DFT results

PBE0-D3(BJ)//ωB97X-D3(BJ) predicts that the gas-phase dissociation TiCpCl2 → TiCpCl + Cl (remark: not checked against measurements) has a bond dissociation energy at 0 K of 4.41 eV.
B2GP-PLYP-D3(BJ)//ωB97X-D3(BJ) predicts that the I-loss channel forming FeI(CO)2⁻ in DEA to gaseous FeI2(CO)2 (remark: not checked against measurements; a ground state's spin is unsure) has a thermochemical threshold energy at 0 K of -0.02 eV.
ωB97M-V//ωB97X-D3(BJ) predicts that the gas-phase dissociative ionization e⁻ + WO(NMe2) → W(NMe2) + O⁺ + 2 e⁻ (remark: not checked against measurements) has a thermochemical threshold energy at 0 K of 20.92 eV.
ωB97M-V//ωB97X-D3(BJ) (ωB97X-V for some structures) gives the gas-phase reaction MoOF4 + SiH3OH → Mo(OSiH3)(OH)F4 (second reactant: a molecular model of a lone silanol, in its smallest model; surface modeled: silica) (remark: not checked against measurements) an activation enthalpy at 298 K (from separated reactants, singlet path) of 90.9 kJ/mol.
r²SCAN ΔSCF predicts that In at the Hf position next to a missing O atom (In_Hf–V_O) in baddeleyite-type hafnium(IV) oxide (charge +1, on the O site with 3 Hf at 2.04 to 2.14 Å, atom: Hf with 6 O at 2.02 to 2.15 Å, 2.3 Å from the defect) (remark: such values missed their lab check, which had only other elements; the frozen core may make Hf's shifts 10 to 20% too large) has a core-level Hf 4f binding-energy shift (relative to the perfect crystal) of 0.41 eV, an initial-state part of the Hf 4f shift (relative to the perfect crystal) of 0.38 eV and a final-state (screening) part of the Hf 4f shift (relative to the perfect crystal) of 0.03 eV.
PBEsol predicts that TiN [Fm-3m] (under a constant hydrostatic tension of 2 GPa, in tension along [111], other stresses relaxed, stress and strain counted from the hydrostatic state) (remark: past the first instability in r2SCAN) has a true tensile stress (at 30% tensile strain) of 95.6 GPa, a true tensile stress (at 32.5% tensile strain) of 99.5 GPa, a true tensile stress (at 35% tensile strain) of 102.5 GPa, a true tensile stress (at 37.5% tensile strain) of 104.9 GPa, a true tensile stress (at 40% tensile strain) of 106.4 GPa and a true tensile stress (at 42.5% tensile strain) of 106.9 GPa.
r²SCAN+rVV10//rev-vdW-DF2 predicts that Co(iPr-dad) adsorbed on Co/Si-terminated CoSi2(110) (iPr-dad: 1,4-diisopropyl-1,4-diazabutadiene) (remark: the same calculation in rev-vdW-DF2 missed its lab check) has a formation energy (against Co(s), CH4(g), NH3(g) and H2(g)) of 5.90 eV.
r²SCAN gives the Σ3 (7 7 -11)/(-5 -5 13)[1-10] asymmetric tilt grain boundary in fcc Ir a radius of the largest interstitial hole, to the nearest nucleus of 2.09 Å.
PW6B95-D3(BJ)//ωB97X-D3(BJ) gives the reactant complex of the gas-phase ligand exchange MoBr4 + SiH2Cl2 → MoBr3Cl + SiH2BrCl (triplet) (remark: not checked against measurements) an enthalpy at 298 K relative to the separated reactants of -12.6 kJ/mol.
r²SCAN+rVV10 predicts that an N atom (in C4H12N, which has no bond to the surface; bonded to 2 H and 2 C; donating 2 H bonds to O) of reacted HNEt2 (turned into C4H12N (with H from the slab, with no bond to the surface)) on α-cristobalite SiO2(101) with 4.9 single silanols per nm² (coverage 0.61 per nm²) (remark: other products may be lower) has a shortest bond length N-H of 1.03 Å, a longest bond length N-H of 1.12 Å, a shortest bond length N-C of 1.48 Å, a longest bond length N-C of 1.49 Å, a shortest hydrogen-bond length from H to its acceptor (donated to O) of 1.45 Å and a height above the adsorbate-free surface's top heavy atom of 1.3 Å.
transition-state theory on ωB97M-V//r²SCAN+rVV10 gives the reaction O-H* + Hf(NMe2)4 → O-Hf(NMe2)3* + HNMe2 (Hf(NMe2)4 = tetrakis(dimethylamido)hafnium) at a full inhibitor layer of aniline (bound by aniline + OH* → C6H6N* + H2O; 2.3 per nm²), less one molecule per cell, on hydroxylated monoclinic ZrO2(-111) with 4.5 bridging OH nm⁻² (1.33 nm² supercell, gas pressure 10 Pa) (remark: not checked against measurements; other bonds change too; with estimated vibrations) a log10 of the net rate per site in s⁻¹, ignoring competing reactions (150 °C) of 4.1, a log10 of the net rate per site in s⁻¹, ignoring competing reactions (250 °C) of 4.1 and a log10 of the net rate per site in s⁻¹, ignoring competing reactions (350 °C) of 4.0.
a collision-limit estimate on CCSD(T)//PBE0-D3(BJ) with Lindemann falloff predicts that the gas-phase reaction CH2CHCHCHCCH → CH2CHCHCCCH + H (remark: not checked against measurements) has a log10 of an upper bound on the rate constant in s⁻¹ (300 °C, in 100 Pa of N2) of -21.8.
harmonic transition-state theory on RPBE//rev-vdW-DF2 predicts that the surface reaction SiBrI2_ads → SiI2_ads + Br_ads on C54-type TiSi2(131) terminated by both Si and Ti atoms (axis convention a < b < c) has a log10 of the forward rate constant in s⁻¹ (200 °C) of 10.9, a log10 of the forward rate constant in s⁻¹ (300 °C) of 11.2, a log10 of the forward rate constant in s⁻¹ (400 °C) of 11.4 and a log10 of the backward rate constant in s⁻¹ (300 °C, per site at unit coverages) of 6.4.
B2GP-PLYP-D3(BJ)//ωB97X-D3(BJ) predicts that the gas-phase dissociative electron attachment e⁻ + ZnCl(dmp) → ZnCl + dmp⁻ (dmp: 3-dimethylaminopropyl) (remark: not checked against measurements) has a thermochemical threshold energy at 0 K of 3.64 eV.
r²SCAN on r²SCAN+rVV10 geometries gives a surface Si atom (bonded to 2 H and 2 Si; 0.1 Å above the adsorbate-free surface's top heavy atom) beside reacted SF6 (split into F4S (with no bond to the surface) and 2 × F (on Si)) on hydrogen-passivated Si(100)-2×1 surface with a single H on every dimer atom (adsorbed at an areal density of 0.85/nm²) (remark: other products may be lower) a Bader charge of Si (ground state) of 1.30 e and a Bader charge of Si (with the core hole, counting its charge) of 0.03 e.
rev-vdW-DF2 predicts that the HI* + O* -> OH* + I* step on the Co(0001) slab (remark: not checked against measurements) has a reaction energy (each species adsorbed separately) of -1.77 eV.
rev-vdW-DF2 predicts that W(C2H5)F2 on the (110) surface of tungsten has a shortest bond from adsorbate W to surface W of 2.54 Å, a shortest bond from adsorbate C to surface W of 2.39 Å, a shortest bond from adsorbate H to surface W of 1.97 Å, a shortest bond from adsorbate F to surface W of 2.09 Å, a W-C bond length within the adsorbate of 2.18 Å and a C-H bond length within the adsorbate of 1.18 Å.
r²SCAN with HSE06 band edges gives Bi at the Ta position (Bi_Ta) in B-ditantalum pentoxide (remark: spin-orbit coupling matters here, and is left out; the host's gap is unsure; the carriers probably lie mostly on the host's atoms) a transition level above valence band (0/-2) of 2.34 eV and a transition level below conduction band (0/-2) of 2.40 eV.
LAK on r²SCAN geometries predicts that the 84 O atoms in amorphous InZnO_x (In/Zn = 1/2) (non-defective cell, melt-quench realization 2) (remark: such values missed their lab check; a learned potential made the glass) has a mean size of the quadrupole coupling C_Q of ¹⁷O (over all) of 2.57 MHz, a mean size of the quadrupole coupling C_Q of ¹⁷O (over the 12 bonded to 3 metals) of 3.75 MHz, a mean size of the quadrupole coupling C_Q of ¹⁷O (over the 69 bonded to 4 metals) of 2.40 MHz and a mean size of the quadrupole coupling C_Q of ¹⁷O (over the 3 bonded to 5 metals) of 1.70 MHz.
LAK on r²SCAN geometries gives a Zn atom (bonded to 4 O; 2.49 Å from the defect) at an O vacancy holding two H (charge +2; as one H on metal and a hydroxyl; the missing O was bonded to 1 In, 2 Ga and 1 Zn; nearest metals Zn at 1.8 Å, In at 2.0 Å, Ga at 2.4 Å, Ga at 2.8 Å and Ga at 3.2 Å) in amorphous In-Ga-Zn oxide (In:Ga:Zn = 1:2:1) (remark: such values missed their lab check; a learned potential made the glass; includes a lasting rearrangement of the glass) a quadrupole coupling C_Q of ⁶⁷Zn of 14.4 MHz.
transition-state theory on r²SCAN+rVV10 predicts that the reaction OctSH → C8H17S* + H* (by S-H scission; OctSH = 1-octanethiol) on clean Ru(0001) surface (1.57 nm² supercell, gas pressure 10 Pa) (remark: this method missed its lab check on sticking probabilities; an upper limit; crowded by its periodic images; no saddle was found) has a log10 of the net rate per site in s⁻¹, ignoring competing reactions (150 °C) of 4.3, a log10 of the net rate per site in s⁻¹, ignoring competing reactions (250 °C) of 4.3, a log10 of the net rate per site in s⁻¹, ignoring competing reactions (350 °C) of 4.2 and a log10 of the net rate per site in s⁻¹, ignoring competing reactions (450 °C) of 4.2.
r²SCAN gives a free-standing 0.45 nm diameter [100] nanowire of platinum monosilicide [Pnma] (Pt3Si3 per period, 6 atoms in total) (remark: not checked against measurements; partly reconstructed from the ideal cut) an excess energy over the bulk crystal (0 K) of 1.443 eV/atom and an excess energy per nominal surface area (0 K) of 1.73 J/m².
r²SCAN+rVV10 with HSE06 band edges gives Zn at the Mo position (Zn_Mo) in 3R-moly disulfide (under the most favourable growth conditions for the dopant, Δμ_Zn = -1.95 eV and Δμ_Mo = -2.97 eV relative to the elemental phases) (remark: an unsure finite-size correction; not checked against measurements) a formation energy with Fermi level at valence band top (charge -3) of 7.06 eV and a formation energy with Fermi level at valence band top (charge -4) of 8.84 eV.
B2GP-PLYP-D3(BJ)//ωB97X-D3(BJ) predicts that the gas-phase ion-pair formation e⁻ + AlMe(Me-amd) → Al(Me-amd)⁺ + CH3⁻ + e⁻ (Me-amd: N,N'-dimethylacetamidinato) (remark: not checked against measurements) has a thermochemical threshold energy at 0 K of 8.53 eV.
HSE06 + Boltzmann transport with a constant mean free path predicts that InAuLi2 [F-43m] (structure optimized with r2SCAN) (remark: the same calculation in r2SCAN missed its lab check) has an apparent carrier density from the size of the mean Hall coefficient at 295 K of 9.80 ×10²² cm⁻³ and a Hall mobility at 295 K per nm of mean free path of 0.653 cm²/(V s).
r²SCAN + Boltzmann transport with a constant mean free path gives AlNi8Lu3 [P63/mmc] (structure optimized with r2SCAN) (remark: this method missed its lab check; the bands' parts of the mean Hall coefficient nearly cancel, so unequal scattering could change even its sign) an ordinary weak-field Hall coefficient at 295 K (negative if electron-like) (field along a) of -0.876 ×10⁻¹⁰ m³/C, an ordinary weak-field Hall coefficient at 295 K (negative if electron-like) (field along c) of 12.4 ×10⁻¹⁰ m³/C and an ordinary weak-field Hall coefficient at 295 K (negative if electron-like) (averaged over directions) of 3.55 ×10⁻¹⁰ m³/C.
HSE06 on r²SCAN geometries predicts that an H atom (neighbours Zn at 1.92 Å (which has 5 O), In at 1.97 Å (4 O); nearest O at 2.37 and 2.57 Å) with the most spin in its sphere at interstitial H (charge 0; as H on metal; nearest metals Zn at 1.9 Å, In at 2.0 Å, Ga at 2.6 Å, In at 2.9 Å and Zn at 3.0 Å) in non-crystalline In–Ga–Zn oxide with [In]:[Ga]:[Zn] = 3:1:2 (remark: a learned potential made the glass; the structure isn't a minimum in HSE06; this form is never the stable one in HSE06) has an isotropic ¹H hyperfine coupling of 829 MHz, a principal ¹H hyperfine value (smallest in size) of 826 MHz, a principal ¹H hyperfine value (middle in size) of 828 MHz and a principal ¹H hyperfine value (largest in size) of 834 MHz.
PBEsol predicts that Hf-doped rutile TiO2 (5 Hf replacing Ti in 8 formula units) (one quasi-random cell, stress-free, space group Imm2, the ideal rutile cell's axes a ≤ b, single domain at 0 K and fixed strain) (remark: the same calculation in r2SCAN+rVV10 missed its lab check; the cell is polar, so this may be a frozen ferroelectric's response; undoped rutile TiO2 comes out much too soft) has a lowest principal static permittivity of 29.2, a middle principal static permittivity of 53.8 and a highest principal static permittivity of 56.9.
ωB97M-V//ωB97X-D3(BJ) gives the unimolecular decomposition of isolated Mo(NH3)⁺ to NH3 and Mo⁺ (remark: not checked against measurements) a dissociation energy at 0 K of 1.86 eV.
PBEsol (partly with r²SCAN force constants) + T-matrix and Boltzmann transport gives Zn at the C position (Zn_C) in 4H-carborundum [P63mc] (polytype 4H, site C_h, q = -1, unpaired electrons: 1, N_def = 1E20 cm^-3, carrier scattering excluded, direction-averaged) (remark: the same calculation in r2SCAN missed its lab check on dopants that give free carriers; the defect's scattering is probably a little low; leaves out scattering by the defect's spin or reorientation; rough, as its electronic state depends on the k-points; sensitive to a small gap between the defect's levels) a lattice thermal conductivity at 300 K (with only the defect's force-constant change) of 122 W/(m K).
r²SCAN gives cation-anion co-doped m-Hf0.5Zr0.5O2 (P21/c), V on 12.5% of cation sites, N on 6.25% of anion sites (cell and ions relaxed to zero stress, single Hf14Zr14V4O60N4 SQS cell) (remark: not checked against measurements) an energy relative to the polar Pca21 phase of -37.7 meV per formula unit.
r²SCAN predicts that an O atom (bonded to 1 In, 1 Ga and 2 Zn; to 1 In and 3 Zn without the defect; 3.07 Å from the defect) at interstitial H (charge -1; as H on metal; nearest metals Zn at 1.6 Å, Zn at 1.7 Å, In at 3.2 Å, In at 3.4 Å and Zn at 3.4 Å) in amorphous InGaZnO4 of low density (5.53 g/cm³) (remark: such values missed their lab check; a learned potential made the glass; usually not the lowest form at this charge) has a quadrupole coupling C_Q of ¹⁷O of -2.92 MHz and a field-gradient asymmetry η of 0.42.